Simulation summary

sublimation 1/2 Ga2(C7H10F6NO2)2(Me)4(s) → GaC9F6H16NO2(g) (C7H10F6NO2 has SMILES COCCNCC([O-])(C(F)(F)F)C(F)(F)F), molecular solid in P21/c, primitive cell of 2 formula units, assumed to pack like the corresponding indium compound | rev-vdW-DF2 (remark: this method missed its lab check on differences between like compounds; the molecule's bonds changed as the crystal relaxed, so its structure may be wrong; the molecule's bonding changes as it leaves the crystal; this functional's sublimation energies depend on the pseudopotentials) | molar sublimation enthalpy Δ_subH_m(298 K) 104.8 kJ/mol